We ran r²SCAN+rVV10 shifted to the HSE06 gap on monoclinic tin(II) fluoride in Cc and found that its direct-transition absorption onset at α = 1 × 10⁴ cm⁻¹ is 4.35 eV, its computed E_onset − Eg is 0.33 eV, its direct-transition absorption onset at α = 10 × 10⁴ cm⁻¹ is 4.68 eV, its α_dir(589 nm) is 0.00 per μm and its ideal solar cell efficiency for a 0.5 μm thick absorber with direct absorption only is 0.0 %.

We ran r²SCAN shifted to the HSE06 gap on tetragonal Ba7SrTi8O24 in I4mm and found that its direct-transition absorption onset at α = 1 × 10⁴ cm⁻¹ is 3.79 eV, its computed E_onset − Eg is 0.47 eV, its direct-transition absorption onset at α = 10 × 10⁴ cm⁻¹ is 4.16 eV, its α_dir(589 nm) is 0.00 per μm and its ideal solar cell efficiency for a 0.5 μm thick absorber with direct absorption only is 0.3 %.